Calculated properties

| formula | case | functional | shortest distance from the central chromium atom to a ligand carbon atom [Å] | center-to-ligand d_max(Cr–C) [Å] | minimum bond angle θ(C–Cr–C) [degrees] | ∠(C–Cr–C)_max [degrees] |
|---|---|---|---|---|---|---|
| gaseous Cr(CO)5(CNMe) | name: pentacarbonyl(methyl isocyanide)chromium | ωB97X-D3(BJ) | 1.886 | 1.978 | 89 | 180 |